First-principles data

HfZrI2Br2Cl2 (No. 5) / r2SCAN+D3(BJ) / theoretical density: 4.815 g/cm^3 / average nearest-neighbor distance ⟨d_NN⟩: 2.646 Å / cell length a: 7.246 Å / cell length b: 11.59 Å / c-axis length: 6.196 Å / lattice parameter β (conventional cell): 90.37 degrees
Ca2TeCl2 (P-3m1), (11-20) surface, 9.0 Å film / DFT (r2SCAN) / CBM depth below vacuum: 1.79 eV
MgAl2O4 (Cmcm), Sb substituting for Mg, 1 in 10 / DFT-LDA / total spin magnetic moment of the cell: 1 Bohr magnetons / maximum local spin moment: 0.343 Bohr magnetons
Sc3HfC2S2 (P3m1), (11-20) surface, 6.8 Å film / DFT (r2SCAN) / E_surf: 1.98 J/m2
Au2ZnGa2 (No. 164), (0001) face, d_slab = 5.3 Å / DFT (r2SCAN) / electronic density of states near the Fermi level (within about 0.2 eV): 0.471 states/eV per atom
Ag7In6 (R-3m) / DFT (PBEsol) (remark: doubtful) / electronic density of states near the Fermi level (within about 0.4 eV): 0.333 states/eV per atom
Ga5Al3AsSb7 (No. 25), neutral Ga on the Al site (site 2 of 3), pure-element reservoirs, 32-atom supercell / PET-MAD-S 1.6 (machine-learned potential) / energy of formation: 0.02 eV
LaRu2Ge2 (No. 139), (100) face, d_slab = 8.5 Å / HSE12s / calculated band gap: 0.00 eV
InSb-IV (No. 63), substitutional Mn on the In site (site 2 of 2), 1/12 substitution / AM05 / electronic density of states near the Fermi level (within about 0.4 eV): 0.386 states/eV per atom / spin polarization ratio near the Fermi energy: -1.75 % / total spin magnetic moment of the cell: 4.131 Bohr magnetons / maximum local spin moment: 3.961 Bohr magnetons
HfFe6Sn6 (P6/mmm) / PBEsol+DMFT (remark: not the ground state) / calculated band gap: 0.00 eV
ScHfIr2 (No. 123) / TM / electronic density of states near the Fermi level (within about 0.2 eV): 0.449 states/eV per atom / Fermi velocity averaged over the Fermi surface: 5.341 10⁵ m/s
V6CuP (No. 143) / DFT (PBEsol) / E_f: -0.33 eV atom⁻¹
Ba2SrWO6 (C2/m), (010) surface, 12.0 Å film / WC (remark: doubtful: it includes the strain energy of another functional's geometry) / E_surf: 0.89 J/m2
Nb2WMo (No. 216) / rMS-RPBEl / electronic density of states near the Fermi level (within about 0.4 eV): 0.663 states/eV per atom
Ge2Bi2Te5 (No. 160), substitutional Al on the Ge site (site 2 of 2), 1/8 substitution / DFT-LDA (remark: doubtful: the moment doesn't fit the electron count, so bands are partly filled on this k-mesh) / calculated HOMO-LUMO energy gap ΔE_HL: 0.000 eV
Ni2Ag2Cu2Al9 (P3m1) / r2SCAN+rVV10 / electronic density of states near the Fermi level (within about 0.4 eV): 0.222 states/eV per atom